β-NaFeO2-type magnesium silicon nitride, (0 1 0) slab, 12.9 Å thick film / HSE06@PBE / ionization potential (IP): 6.37 eV
CGeSi2 in No. 6, neutral C vacancy (site 1 of 3), 24-atom supercell, elemental reference states / LDA (remark: doubtful: it includes the strain energy of another functional's geometry) / formation energy E_f: 0.94 eV
platinum disulphide in No. 164, 2D sheet, 2 layers thick / PBE+D3(BJ) / mean nearest-neighbour distance: 2.388 Å / thickness between the outermost atoms: 7.259 Å / average interlayer distance d: 4.798 Å
MnP-type NiSi in Pnma, (010) surface, 6.8 Å film / PBE / surface energy per unit area: 1.84 J/m^2
HfO5Y2 in No. 63, (0 0 1) slab, 16.3 Å thick film / PBEsol / ionization potential (IP): 4.40 eV
CdZnSSe in P3m1, neutral Se vacancy (next to 4 Cd), 32-atom cell, from the pure elements / PBE (remark: doubtful) / formation energy E_f: 2.02 eV
ordered CdSe0.5S0.5 in No. 115 / PET-OMAD-S+D3(BJ) (machine-learned potential) / VRH shear modulus G: 13.96 GPa / E_Hill: 38.90 GPa / excess enthalpy over a mechanical mixture of F-43m CdSe and F-43m CdS: 4.604 meV/atom / Poisson's ratio from the Hill-averaged bulk and shear moduli: 0.393 / polycrystalline longitudinal sound velocity: 3.817 km s⁻¹ / speed of sound (shear waves, polycrystal): 1.601 km s⁻¹
trigonal Te in P3221, (0001) surface, 11.9 Å film / PBE / ionization potential (IP): 5.19 eV [expt.: Te (P3121): ionisation energy 4.9 eV (photoemission threshold)]
As in Cmce, sheet, 2 layers / r2SCAN+D3(BJ) / CBM depth below vacuum: 4.01 eV
rock salt caesium chloride in No. 225, (0 0 1) slab, 10.3 Å thick film / PBE (remark: doubtful: it includes the strain energy of another functional's geometry) / surface energy per unit area: 0.08 J/m^2
C3Nb2Ta in No. 71 / SevenNet-l3i5 (machine-learned potential) / ΔE_f: -0.57 eV atom⁻¹
BiFeO3 in R3c / PBEsol (remark: not the ground state) / magnetization M: 0.64 μB per atom [expt.: BiFeO3 (perovskite): saturation moment per atom 0.01 μB (in a saturating field, 5 K, weak ferromagnetism of canted antiferromagnet, epitaxial film, SQUID magnetometry)]
Nb3O8W in No. 21 / LDA / ΔE_f: -2.78 eV atom⁻¹
ordered Hf0.5Zr0.5Cl4 in No. 3 / PBE+D3(BJ) (remark: doubtful) / atomic volume: 27.4 Å^3/atom
ordered Cd0.4Zn0.6S in No. 160, (11-20) slab, 3.9 Å thick film / PBEsol / surface energy per unit area: 0.35 J/m^2
KAu4SnGe in Ima2 / r²SCAN (remark: doubtful: it includes the strain energy of another functional's geometry) / excess enthalpy over a mechanical mixture of I4/mcm KAu4Sn2 and I4/mcm KAu4Ge2: 5.909 meV/atom